Computed values

LAK on r2SCAN geometries run on amorphous InGaZnO4 (cooled at 3 K/ps), O atom (neighbours Ga at 1.82 Å (which has 4 O), Ga at 1.87 Å (3 O), In at 2.08 Å (5 O); 2.58 Å from the defect) at an O vacancy holding one H (charge -1; as H on metal; the missing O was bonded to 1 In and 2 Ga; nearest metals Ga at 1.6 Å, In at 1.6 Å, Ga at 2.2 Å, In at 3.1 Å and Ga at 3.6 Å) (remark: such values missed their lab check; a learned potential made the glass; metals trap two of the electrons, and in HSE06 such forms are almost never as stable as charge +1) finished: quadrupole coupling C_Q of ¹⁷O = 4.87 MHz, field-gradient asymmetry η = 0.49
LAK on r2SCAN geometries run on a-InGaZnO (In:Ga:Zn = 4:2:3), O atom (neighbours Ga at 1.92 Å (which has 3 O), Ga at 1.92 Å (4 O), Zn at 1.99 Å (4 O), In at 2.36 Å (6 O); 2.85 Å from the defect) at an O vacancy holding one H (charge -1; as H on metal; the missing O was bonded to 1 In, 1 Ga and 2 Zn; nearest metals Ga at 1.7 Å, Zn at 2.1 Å, In at 2.5 Å, Zn at 2.9 Å and Zn at 3.5 Å) (remark: such values missed their lab check; a learned potential made the glass; it may ionize in a larger cell; metals trap two of the electrons, and in HSE06 such forms are almost never as stable as charge +1) finished: quadrupole coupling C_Q of ¹⁷O = 4.03 MHz, field-gradient asymmetry η = 0.79
HSE06 on r2SCAN geometries run on a-InGaZnO (In:Ga:Zn = 2:1:3), O atom (bonded to 2 In, 1 Ga and 1 Zn; 3.18 Å from the defect) at interstitial H (charge -1; as H on metal; nearest metals In at 1.7 Å, Ga at 2.6 Å, Zn at 2.7 Å, Ga at 2.8 Å and Zn at 3.1 Å) (remark: such values missed their lab check; a learned potential made the glass; usually not the lowest form at this charge; includes a lasting rearrangement of the glass) finished: quadrupole coupling C_Q of ¹⁷O = -2.63 MHz
HSE06 on r2SCAN geometries run on amorphous InZnO_x (In/Zn = 2/1), O atom (bonded to 1 In and 3 Zn at 1.93 to 2.07 Å), defect-free, melt-quenched sample 2 (remark: such values missed their lab check; a learned potential made the glass) finished: quadrupole coupling C_Q of ¹⁷O = 2.73 MHz
LAK on r2SCAN geometries run on a-InGaZnO (In:Ga:Zn = 2:2:1), O atom (bonded to 2 In and 1 Ga at 1.78 to 2.17 Å), defect-free, melt-quenched sample 7 (remark: such values missed their lab check; a learned potential made the glass) finished: quadrupole coupling C_Q of ¹⁷O = 4.35 MHz
r2SCAN run on a-InGaZnO (In:Ga:Zn = 10:1:1), O atom (bonded to 3 In; to 4 In without the defect; 3.00 Å from the defect) at an O vacancy (charge +2; the missing O was bonded to 2 In and 1 Ga; nearest metals In at 2.0 Å, In at 2.2 Å, Ga at 2.3 Å, In at 3.6 Å and Zn at 3.8 Å) (remark: such values missed their lab check; a learned potential made the glass; includes a lasting rearrangement of the glass) finished: quadrupole coupling C_Q of ¹⁷O = 5.18 MHz, field-gradient asymmetry η = 0.67
r2SCAN run on amorphous GaZnO_x (Ga/Zn = 1/1), O atom (bonded to 3 Ga; 2.90 Å from the defect) at interstitial H (charge -1; as H on metal; nearest metals Zn at 1.6 Å, Ga at 2.2 Å, Ga at 2.4 Å, Ga at 2.9 Å and Ga at 3.0 Å) (remark: such values missed their lab check; a learned potential made the glass; usually not the lowest form at this charge) finished: quadrupole coupling C_Q of ¹⁷O = 5.33 MHz, field-gradient asymmetry η = 0.59
r2SCAN with semicore states run on a-InGaZnO (In:Ga:Zn = 1:1:2), O atom (bonded to 1 In and 3 Zn at 1.91 to 2.25 Å), defect-free, melt-quenched sample 6 (remark: such values missed their lab check; a learned potential made the glass) finished: quadrupole coupling C_Q of ¹⁷O = 2.83 MHz
HSE06 on r2SCAN geometries run on amorphous InGaO_x (In/Ga = 1/1), O atom (neighbours Ga at 1.82 Å (which has 4 O), In at 2.11 Å (6 O), In at 2.14 Å (5 O); 3.94 Å from the defect) at interstitial H (charge -1; as H on metal; nearest metals In at 1.8 Å, Ga at 2.3 Å, Ga at 2.9 Å, In at 3.0 Å and Ga at 3.2 Å) (remark: such values missed their lab check; a learned potential made the glass; usually not the lowest form at this charge) finished: quadrupole coupling C_Q of ¹⁷O = 4.62 MHz, field-gradient asymmetry η = 0.00
HSE06 on r2SCAN geometries run on a-InGaZnO (In:Ga:Zn = 4:1:1), O atom (bonded to 4 In; 3.38 Å from the defect) at an O vacancy (charge +2; the missing O was bonded to 3 In and 1 Ga; nearest metals In at 2.2 Å, In at 2.4 Å, Ga at 2.6 Å, In at 2.8 Å and In at 3.8 Å) (remark: such values missed their lab check; a learned potential made the glass) finished: quadrupole coupling C_Q of ¹⁷O = -2.62 MHz
HSE06 on r2SCAN geometries run on a-InGaZnO (In:Ga:Zn = 2:3:1), O atom (bonded to 2 In, 1 Ga and 1 Zn; 2.69 Å from the defect) at interstitial H (charge -1; as H on metal; nearest metals Zn at 1.6 Å, Ga at 1.9 Å, Zn at 2.3 Å, Ga at 2.8 Å and Ga at 3.0 Å) (remark: such values missed their lab check; a learned potential made the glass; usually not the lowest form at this charge) finished: quadrupole coupling C_Q of ¹⁷O = 2.95 MHz
r2SCAN run on amorphous GaZnO_x (Ga/Zn = 2/1), O atom (bonded to 3 Ga; 2.84 Å from the defect) at an O vacancy holding two H (charge +2; as one H on metal and a hydroxyl; the missing O was bonded to 3 Ga; nearest metals Ga at 1.6 Å, Ga at 2.0 Å, Ga at 2.7 Å, Ga at 3.4 Å and Ga at 3.4 Å) (remark: such values missed their lab check; a learned potential made the glass; includes a lasting rearrangement of the glass; the sign means little, as η is near 1) finished: quadrupole coupling C_Q of ¹⁷O = 4.66 MHz, field-gradient asymmetry η = 0.91
LAK on r2SCAN geometries run on amorphous In-Ga-Zn oxide (In:Ga:Zn = 2:1:1), O atom (bonded to 4 In; 2.90 Å from the defect) at an O vacancy holding one H (charge +1; as H on metal; the missing O was bonded to 2 In and 2 Zn; nearest metals Zn at 2.0 Å, In at 2.2 Å, In at 2.2 Å, Zn at 2.5 Å and Zn at 3.5 Å) (remark: such values missed their lab check; a learned potential made the glass) finished: quadrupole coupling C_Q of ¹⁷O = 1.95 MHz
HSE06 on r2SCAN geometries run on a-InGaZnO (In:Ga:Zn = 1:3:2), O atom (bonded to 2 Ga and 1 Zn; 2.96 Å from the defect) at an O vacancy holding one H (charge +1; as H on metal; the missing O was bonded to 1 Ga and 3 Zn; nearest metals Ga at 1.7 Å, Zn at 2.1 Å, Zn at 2.1 Å, Zn at 2.3 Å and Ga at 3.0 Å) (remark: such values missed their lab check; a learned potential made the glass) finished: quadrupole coupling C_Q of ¹⁷O = 4.80 MHz
LAK on r2SCAN geometries run on amorphous In-Zn oxide (In:Zn = 1:1), O atom (bonded to 4 In; 3.89 Å from the defect) at interstitial H (charge +1; as a hydroxyl; nearest metals Zn at 2.4 Å, Zn at 2.6 Å, In at 2.6 Å, In at 2.8 Å and In at 3.0 Å) (remark: such values missed their lab check; a learned potential made the glass) finished: quadrupole coupling C_Q of ¹⁷O = 3.01 MHz
LAK on r2SCAN geometries run on a-InGaZnO (In:Ga:Zn = 2:1:2), O atom (bonded to 3 In at 2.02 to 2.18 Å), defect-free, melt-quenched sample 3 (remark: such values missed their lab check; a learned potential made the glass) finished: quadrupole coupling C_Q of ¹⁷O = 5.00 MHz
LAK on r2SCAN geometries run on a-InGaZnO (In:Ga:Zn = 3:1:2), O atom (bonded to 4 Zn; 3.17 Å from the defect) at an O vacancy (charge +2; the missing O was bonded to 1 In, 1 Ga and 2 Zn; nearest metals Zn at 2.0 Å, Zn at 2.3 Å, In at 2.6 Å, Ga at 2.6 Å and In at 3.3 Å) (remark: such values missed their lab check; a learned potential made the glass) finished: quadrupole coupling C_Q of ¹⁷O = -1.41 MHz
HSE06 on r2SCAN geometries run on amorphous InZnO_x (In/Zn = 1/2), O atom (bonded to 1 In and 2 Zn; to 1 In and 3 Zn without the defect; 2.70 Å from the defect) at interstitial H (charge -1; as a hydroxyl; nearest metals Zn at 2.5 Å, Zn at 2.5 Å, Zn at 2.6 Å, Zn at 2.6 Å and In at 2.7 Å) (remark: such values missed their lab check; a learned potential made the glass; it may ionize in a larger cell; metals trap two of the electrons, and in HSE06 such forms are almost never as stable as charge +1) finished: quadrupole coupling C_Q of ¹⁷O = 3.88 MHz
HSE06 on r2SCAN geometries run on a-InGaZnO (In:Ga:Zn = 5:1:3), O atom (bonded to 4 In at 2.15 to 2.28 Å), defect-free, melt-quenched sample 3 (remark: such values missed their lab check; a learned potential made the glass) finished: quadrupole coupling C_Q of ¹⁷O = 0.84 MHz
HSE06 on r2SCAN geometries run on amorphous InGaO_x (In/Ga = 3/1), O atom (bonded to 4 In; 3.53 Å from the defect) at interstitial H (charge -1; as a hydroxyl; nearest metals In at 2.6 Å, Ga at 2.8 Å, Ga at 2.8 Å, In at 2.9 Å and Ga at 3.0 Å) (remark: such values missed their lab check; a learned potential made the glass; it may ionize in a larger cell; metals trap two of the electrons, and in HSE06 such forms are almost never as stable as charge +1) finished: quadrupole coupling C_Q of ¹⁷O = -2.37 MHz